Within HSE, the (10-10) surface of Ca3N2 in R-3c (5.3 Å film) is found to have a theoretical direct band gap of 0.548 eV. When bulk Ca3N2 (α, anti-bixbyite, Ia-3) is measured, the band gap is 1.55 eV.
Within HSE, Au at the Cu position (Au_Cu) in tetragonal Sc4AgCu in P4/mmm, tetragonal (1 of 4 replaced) is found to have an energy of substitution of -1.30 eV.
tetragonal Cs2PbCl2At2 in I4/mmm, tetragonal was studied in PET-MAD-S 1.6 (machine-learned potential), where its V/N equals 45.7 A^3/atom.
monoclinic Sc8Te7Se5 in Pm, monoclinic was studied in GGA-PBEsol, where its V/N equals 23.3 A^3/atom.
Within GGA-PBEsol, the (101) surface of Ba4AsP in P4/mmm (17.6 Å film) is found to have a surface formation energy of 0.39 J/m².
Within HSE12s, the (100) surface of BeHgS2 in Pna21 (16.0 Å film) is found to have an IP of 6.67 eV.
Within HSE, S at the O position (S_O) (site 1 of 3) in monoclinic LaScGeO5 in C2/c, monoclinic (5% S doping) is found to have a lattice parameter a of 6.848 Å, a b lattice parameter of 9.367 Å, a c-axis length of 7.674 Å, a mean dopant-site bond length (CN = 3) of 2.489 Å and a relative change in mean atomic volume of 4.687 %.
Within HSE, Se at the As position (Se_As) (site 1 of 2) in orthorhombic Y4As3Sb in Cmmm, orthorhombic (1 of 12 replaced) is found to have a mean density of states in a window of roughly ±0.4 eV centred on E_F of 0.103 states/eV per atom.